Calculated properties

| Compound | Symmetry | System | Theory | Remark | Surface energy [J/m²] |
|---|---|---|---|---|---|
| HfCu2Al(10-10) | P63/mmc, No. 194 | 3.6 Å film | PET-OMat-S (machine-learned potential) | - | 2.08 |
| Ca2CdSb2 | Pnma | (110) surface, 7.7 Å film | r2SCAN+rVV10 | doubtful: it includes the strain energy of another functional's geometry | 0.93 |
| LaPdSi | P63/mmc | (11-20) surface, 8.4 Å film | HSE06 | doubtful: it includes the strain energy of another functional's geometry | 1.36 |
| Sc5IrNi4(110) | P4/mmm, No. 123 | 4.4 Å film | PET-OMat-S (machine-learned potential) | - | 1.21 |